interstitial hydrogen near the interfaces of a HfO2/SiO2 bilayer dielectric on Si(001), 2.0 Å into the amorphous HfO2 from interface 3, the second interface of SiO2 with HfO2, bonded to 1 O at charge +1, bonded to 2 Hf at charge -1 by r²SCAN (remark: one site in one model; shallow levels aren't counted; its depth differs with its charge) -> equilibrium trap charge state with EF at Ev of Si 1 e, stable charge state with the Fermi level at the conduction band minimum of Si -1 e